[SevenNet-l3i5 (machine-learned potential)] monoclinic La₄AgAu₃ in #6: volume per atom = 28.4 Å³ per atom